Computed values

According to LDA, a two-dimensional structure of NiTe (nickel monotelluride) (2L, θ = 180°, Te aligned over a deeper Te atom) (remark: doubtful) has a work function of 4.81 eV. According to rev-vdW-DF2, a two-dimensional structure of SnAsSe3 (2L, θ = 0°, Se aligned over a deeper Se atom) has a work function of 5.35 eV. According to r2SCAN+rVV10, a sheet of CoSe (two layers, parallel, Se over Se) has a work function of 4.54 eV. According to rev-vdW-DF2, a sheet of Ta2CSeTe (two layers, parallel, Te over Ta) (remark: doubtful) has a work function of 5.21 eV. At the r2SCAN+D3(BJ) level, a two-dimensional structure of InSb2Se (parallel bilayer, Sb-on-In stacking) (remark: doubtful) shows a work function of 5.36 eV. At the LDA level, a two-dimensional structure of Mn2SSe2 (two monolayers stacked with a 180° twist, selenium above selenium) shows a work function of 5.29 eV. At the LDA level, a two-dimensional structure of In2O (diindium monoxide) (2L, θ = 0°, In aligned over a deeper In atom) shows a work function of 4.38 eV. According to LDA, a two-dimensional structure of HgSnSe2 (bilayer, one layer rotated by 180°, Se directly above Sn) (remark: doubtful) has a work function of 4.43 eV. According to r2SCAN+rVV10, a sheet of SnZnS2 (two layers, turned 180°, S over a hollow) (remark: doubtful) has a work function of 3.31 eV. At the r2SCAN+rVV10 level, a two-dimensional structure of GeSb2Se4 (parallel bilayer, Se-on-Ge stacking) (remark: doubtful: the k-mesh, or the interpolation on it, may be too coarse) shows a work function of 5.66 eV. At the LDA level, a two-dimensional structure of MnSeTe (remark: doubtful) shows a work function of 4.84 eV. At the LDA level, a two-dimensional structure of WSTe (bilayer, one layer rotated by 180°, S directly above Te) (remark: doubtful) shows a work function of 3.12 eV.